Calculations on rhombohedral ScAsO<sub>3</sub> in No. 160 with hybrid DFT (HSE06) yield a V/N of 15 Å³/atom.
With HISS, we obtain for tetragonal Fe<sub>5</sub>PtPd<sub>4</sub> in No. 123 a theoretical bandgap of 0.0 eV.
Calculations on rhombohedral Ta<sub>2</sub>Nb<sub>5</sub> in No. 166 with DFT-LDA yield a DOS within ~0.2 eV of E<sub>F</sub> of 1.450 states/eV per atom.
Calculations on cubic Pd<sub>3</sub>Cu in No. 221 with PET-OMAD-S (machine-learned potential) yield a polycrystalline shear modulus in the Voigt-Reuss-Hill approximation of 48.31 GPa, a Young's modulus (Voigt–Reuss–Hill average) of 133.0 GPa, a C11 of 212.3 GPa, a C12 of 163.8 GPa, a C44 of 76.39 GPa and a Poisson's ratio (Voigt–Reuss–Hill average) of 0.377.
With DFT (r2SCAN), we obtain for Fe-site Ni (NiFe) in hexagonal Fe<sub>3</sub>Ge (8.33% Ni doping) a lattice parameter a of 5.163 Å, a cell length c of 4.218 Å, a mean dopant–neighbour distance over the 12 closest atoms of 2.573 Å and a change in average atomic volume of -0.450 %.
With DFT (PBEsol), we obtain for the (110) surface of tetragonal Ti<sub>4</sub>WCo<sub>3</sub> in No. 123 (6.4 Å thick layer) a theoretical bandgap of 0.0 eV.
Calculations on a neutral Pt-on-Ir antisite defect (PtIr) in tetragonal YIrPtSi<sub>2</sub> in No. 129 (40 atoms/cell) with DFT (PBEsol) yield a DOS within ~0.4 eV of E<sub>F</sub> of 0.341 states/eV per atom.
Calculations on the (110) surface of tetragonal Ti<sub>2</sub>MnFe in No. 123 (6.2 Å thick layer) with DFT (PBEsol) yield a magnetic moment per atom of 0.4 Bohr magnetons per atom.
With DFT (PBEsol), we obtain for a (010) film of CaAgGe2 (about 8 Å thick (on the ordered crystal's own axes), with Au for the outermost Ag) a work function of 4.1 eV.
Calculations on monoclinic ZrSeTe in No. 8 with r2SCAN+D3(BJ) yield a lattice parameter a of 14.72 Å, a lattice parameter b of 3.882 Å, a cell length c of 13.48 Å, a mass density of 5.778 g/cm^3, a mean NN distance of 2.746 Å and an interaxial angle β in the conventional cell of 117.3 degrees.
Calculations on a neutral Zn-on-Au antisite defect (ZnAu) (12-fold site) in triclinic LaAu<sub>9</sub>Zn<sub>3</sub> in No. 2 (26 atoms per supercell, pure elements as reference) with DFT (r2SCAN) yield a defect formation energy of -0.1 eV.
Calculations on P substituting for Se (site 1 of 2) in Pd5Se4 in P21/c (1 in 16) with hybrid DFT (HSE06) (remark: doubtful: it includes the strain energy of another functional's geometry) yield a substitutional energy of 0.3 eV.
Calculations on O substituting for N in La2NiN2 in I4/mmm (1 in 10) with DFT (r2SCAN) yield a substitutional energy of -3.2 eV.
With OFR2, we obtain for tetragonal TaMo<sub>3</sub>W<sub>2</sub>Al<sub>2</sub> in No. 107 a DOS within ~0.4 eV of E<sub>F</sub> of 0.906 states/eV per atom and a mixing energy relative to Ta<sub>2</sub>WAl and Mo<sub>2</sub>WAl in the P4/mmm structure of 24.62 meV per atom.
With MACE-MPA-0 (machine-learned potential), we obtain for CaLa in P4/nmm a formation energy per atom of 0.0 eV/atom.
Calculations on the (100) surface of tetragonal ScNbSi in No. 139 (5.7 Å thick layer) with hybrid DFT (HSE06) yield a theoretical bandgap of 0.0 eV.
Calculations on monoclinic YSc<sub>2</sub>Hf<sub>3</sub>N<sub>6</sub> in No. 12 with DFT (PBEsol) yield a Θ<sub>D</sub> (elastic) of 622.0 K.
Calculations on a neutral In-on-Ga antisite in La3In3Ga in P-1 (28-atom cell) with DFT (r2SCAN) yield an average outward displacement of the defect's nearest neighbors of 0.066 Å and a largest displacement magnitude among host-lattice atoms of 0.144 Å.
With rVV10, we obtain for hexagonal VCoSi in No. 186 (remark: doubtful: it includes the strain energy of another functional's geometry) a formation energy per atom of -0.4 eV/atom.
With MACE-MPA-0 (machine-learned potential), we obtain for monoclinic Ca<sub>3</sub>Bi<sub>3</sub>As<sub>2</sub>PSe<sub>3</sub> in No. 8 a formation energy per atom of -0.9 eV/atom.
With BEEF-vdW, we obtain for Cl substituting for Br (site 2 of 2) in ScTl2InBr6 in R3 (1 in 18) a theoretical largest energy gap near the Fermi level of 2.511 eV and a theoretical energy gap between occupied and unoccupied states of 2.511 eV.
Calculations on the (001) surface of tetragonal MnNi<sub>2</sub> in No. 141 (5.4 Å thick layer) with HSEsol (remark: doubtful: it includes the strain energy of another functional's geometry) yield a surface energy γ of 1.7 J m-2.
With hybrid DFT (HSE06), we obtain for monoclinic Ti<sub>5</sub>In<sub>6</sub> in No. 12 a DOS within ~0.4 eV of E<sub>F</sub> of 0.483 states/eV per atom.
With hybrid DFT (HSE06), we obtain for Ti3Ru3Ni2Al2 in Amm2 (remark: doubtful: it includes the strain energy of another functional's geometry) a formation energy per atom of -0.8 eV/atom.